Simulation summary

zinc-blende GaAs in F-43m, Os on Ga's site, charge 0, spin 1/2, about C3v symmetry, nucleus: Ga with 4 As at 2.45 Å, 7.96 Å from the atom with the most spin, mean of 3 alike | PBEsol on HSE06 geometries (remark: sensitive to the k-mesh) | Voronoi spin population of the atom 0.007 electrons
diamond cubic Si in Fd-3m, Se on Si's site next to interstitial Ni, charge +1, spin 1/2, about Cs symmetry, nucleus: Ni with 5 Si at 2.31 to 2.41 Å and 1 Se at 2.43 Å, part of the defect, 4.6 Å from the atom with the most spin | HSE06 hybrid DFT (remark: probably depends on the cell's size) | Voronoi spin population of the atom 0.077 electrons | s-projected spin magnetization within the atom's PAW sphere 0.020 electrons | PAW-sphere p spin population of the atom 0.002 electrons | integrated d spin density inside the atomic PAW sphere 0.026 electrons